Computed values

SrLaAlS4 (space group P2_1/m, #11)
functional: r2SCAN shifted to the HSE06 gap
onset of direct absorption at 1 per μm: 3.50 eV
theoretical onset above band gap: 0.87 eV
onset of direct absorption at 10 per μm: 4.09 eV
direct absorption at 589 nm: 0.00 per μm
efficiency of an ideal solar cell 0.5 μm thick by direct absorption: 1.7 %

HgAl2S4 (space group I-4)
functional: r2SCAN shifted to the HSE06 gap
onset of direct absorption at 1 per μm: 3.25 eV
theoretical onset above band gap: 0.12 eV
onset of direct absorption at 10 per μm: 3.88 eV
direct absorption at 589 nm: 0.00 per μm
efficiency of an ideal solar cell 0.5 μm thick by direct absorption: 2.4 %

Be3(PO4)2·2H2O (space group C2/c, #15)
functional: r2SCAN shifted to the HSE06 gap
onset of direct absorption at 1 per μm: 8.83 eV
theoretical onset above band gap: 0.92 eV
onset of direct absorption at 10 per μm: 9.49 eV
direct absorption at 589 nm: 0.00 per μm
efficiency of an ideal solar cell 0.5 μm thick by direct absorption: 0.0 %

C4H14N2O10Te2V2 (space group P2_1/c, #14)
functional: r2SCAN+U+rVV10 shifted to the HSE06 gap
onset of direct absorption at 1 per μm: 4.42 eV
theoretical onset above band gap: 0.12 eV
onset of direct absorption at 10 per μm: 4.45 eV
direct absorption at 589 nm: 0.00 per μm
efficiency of an ideal solar cell 0.5 μm thick by direct absorption: 0.0 %

NaLuAs2O7 (space group C2, #5)
functional: r2SCAN shifted to the HSE06 gap
onset of direct absorption at 1 per μm: 5.82 eV
theoretical onset above band gap: 0.14 eV
onset of direct absorption at 10 per μm: 6.75 eV
direct absorption at 589 nm: 0.00 per μm
efficiency of an ideal solar cell 0.5 μm thick by direct absorption: 0.0 %

BaZn3(CO3)4 (space group R32, #155)
functional: r2SCAN shifted to the HSE06 gap
onset of direct absorption at 1 per μm: 6.71 eV
theoretical onset above band gap: 0.81 eV
onset of direct absorption at 10 per μm: 7.20 eV
direct absorption at 589 nm: 0.00 per μm
efficiency of an ideal solar cell 0.5 μm thick by direct absorption: 0.0 %

BaMo2(P2O7)2 (space group C2/c)
functional: r2SCAN+U shifted to the HSE06 gap
onset of direct absorption at 1 per μm: 4.32 eV
theoretical onset above band gap: 0.44 eV
onset of direct absorption at 10 per μm: 6.05 eV
direct absorption at 589 nm: 0.00 per μm
efficiency of an ideal solar cell 0.5 μm thick by direct absorption: 0.0 %

Sr2PdSn2O8 (space group C2/m, #12)
functional: r2SCAN shifted to the HSE06 gap
onset of direct absorption at 1 per μm: 3.92 eV
theoretical onset above band gap: 0.09 eV
onset of direct absorption at 10 per μm: 4.14 eV
direct absorption at 589 nm: 0.00 per μm
efficiency of an ideal solar cell 0.5 μm thick by direct absorption: 0.1 %

BaSn(BO3)2 (space group R-3, #148)
functional: r2SCAN shifted to the HSE06 gap
onset of direct absorption at 1 per μm: 6.33 eV
theoretical onset above band gap: 0.61 eV
onset of direct absorption at 10 per μm: 6.58 eV
direct absorption at 589 nm: 0.00 per μm
efficiency of an ideal solar cell 0.5 μm thick by direct absorption: 0.0 %

KUNbO6 (space group Pnma)
functional: r2SCAN shifted to the HSE06 gap
onset of direct absorption at 1 per μm: 4.05 eV
theoretical onset above band gap: 0.13 eV
onset of direct absorption at 10 per μm: 4.40 eV
direct absorption at 589 nm: 0.00 per μm
efficiency of an ideal solar cell 0.5 μm thick by direct absorption: 0.0 %

Li3BiO3 (space group P-1, #2)
functional: r2SCAN shifted to the HSE06 gap
onset of direct absorption at 1 per μm: 3.85 eV
theoretical onset above band gap: 0.44 eV
onset of direct absorption at 10 per μm: 4.46 eV
direct absorption at 589 nm: 0.00 per μm
efficiency of an ideal solar cell 0.5 μm thick by direct absorption: 0.5 %

Na2Fe(SO4)2·4H2O (space group P21/c)
functional: r2SCAN+U shifted to the HSE06 gap
onset of direct absorption at 1 per μm: 6.29 eV
theoretical onset above band gap: 1.94 eV
onset of direct absorption at 10 per μm: 7.27 eV
direct absorption at 589 nm: 0.00 per μm
efficiency of an ideal solar cell 0.5 μm thick by direct absorption: 0.0 %

FrLiCm2O4 (space group Cmcm, #63)
functional: r2SCAN shifted to the HSE06 gap
onset of direct absorption at 1 per μm: 4.14 eV
theoretical onset above band gap: 0.14 eV
onset of direct absorption at 10 per μm: 4.61 eV
direct absorption at 589 nm: 0.00 per μm
efficiency of an ideal solar cell 0.5 μm thick by direct absorption: 0.0 %

TlInSnCl6 (space group P312, #149)
functional: r2SCAN+rVV10 shifted to the HSE06 gap
onset of direct absorption at 1 per μm: 3.84 eV
theoretical onset above band gap: 0.40 eV
onset of direct absorption at 10 per μm: 4.57 eV
direct absorption at 589 nm: 0.00 per μm
efficiency of an ideal solar cell 0.5 μm thick by direct absorption: 0.2 %

Na4Pa3TaN8 (space group R-3m, #166)
functional: r2SCAN shifted to the HSE06 gap
onset of direct absorption at 1 per μm: 3.27 eV
theoretical onset above band gap: 0.50 eV
onset of direct absorption at 10 per μm: 3.50 eV
direct absorption at 589 nm: 0.00 per μm
efficiency of an ideal solar cell 0.5 μm thick by direct absorption: 2.1 %

MgAlF5 (space group C2/c, #15)
functional: r2SCAN shifted to the HSE06 gap
onset of direct absorption at 1 per μm: 10.00 eV
theoretical onset above band gap: 0.49 eV
onset of direct absorption at 10 per μm: 10.71 eV
direct absorption at 589 nm: 0.00 per μm
efficiency of an ideal solar cell 0.5 μm thick by direct absorption: 0.0 %

MgMnP2O7 (space group P-1)
functional: r2SCAN+U shifted to the HSE06 gap
onset of direct absorption at 1 per μm: 6.30 eV
theoretical onset above band gap: 0.70 eV
onset of direct absorption at 10 per μm: 7.97 eV
direct absorption at 589 nm: 0.00 per μm
efficiency of an ideal solar cell 0.5 μm thick by direct absorption: 0.0 %

GdHoCu2O4 (space group P-3m1, #164)
functional: r2SCAN shifted to the HSE06 gap
remark: 4f levels left out
onset of direct absorption at 1 per μm: 4.03 eV
theoretical onset above band gap: 0.10 eV
onset of direct absorption at 10 per μm: 4.06 eV
direct absorption at 589 nm: 0.00 per μm
efficiency of an ideal solar cell 0.5 μm thick by direct absorption: 0.0 %

Rb2TiSi3O9 (space group P6_3/m, #176)
functional: r2SCAN shifted to the HSE06 gap
onset of direct absorption at 1 per μm: 5.18 eV
theoretical onset above band gap: 0.08 eV
onset of direct absorption at 10 per μm: 5.38 eV
direct absorption at 589 nm: 0.00 per μm
efficiency of an ideal solar cell 0.5 μm thick by direct absorption: 0.0 %

lanthanum fluoride (space group P6_3/mmc, #194)
functional: r2SCAN shifted to the HSE06 gap
onset of direct absorption at 1 per μm: 9.62 eV
theoretical onset above band gap: 0.16 eV
onset of direct absorption at 10 per μm: 9.86 eV
direct absorption at 589 nm: 0.00 per μm
efficiency of an ideal solar cell 0.5 μm thick by direct absorption: 0.0 %

C14H11LiO4 (space group P-1)
functional: r2SCAN+rVV10 shifted to the HSE06 gap
onset of direct absorption at 1 per μm: 4.47 eV
theoretical onset above band gap: 0.03 eV
onset of direct absorption at 10 per μm: 4.68 eV
direct absorption at 589 nm: 0.00 per μm
efficiency of an ideal solar cell 0.5 μm thick by direct absorption: 0.0 %

C8H20Cl4O6Tc (space group Fdd2, #43)
functional: r2SCAN+rVV10 shifted to the HSE06 gap
onset of direct absorption at 1 per μm: 3.63 eV
theoretical onset above band gap: 0.36 eV
onset of direct absorption at 10 per μm: 3.69 eV
direct absorption at 589 nm: 0.00 per μm
efficiency of an ideal solar cell 0.5 μm thick by direct absorption: 0.7 %

lanthanum zinc pentaborate (space group P2_1/c, #14)
functional: r2SCAN shifted to the HSE06 gap
onset of direct absorption at 1 per μm: 7.30 eV
theoretical onset above band gap: 0.12 eV
onset of direct absorption at 10 per μm: 7.62 eV
direct absorption at 589 nm: 0.00 per μm
efficiency of an ideal solar cell 0.5 μm thick by direct absorption: 0.0 %

RbPm(SeO4)2 (space group P-3, #147)
functional: r2SCAN shifted to the HSE06 gap
remark: 4f levels left out
onset of direct absorption at 1 per μm: 6.57 eV
theoretical onset above band gap: 0.45 eV
onset of direct absorption at 10 per μm: 7.21 eV
direct absorption at 589 nm: 0.00 per μm
efficiency of an ideal solar cell 0.5 μm thick by direct absorption: 0.0 %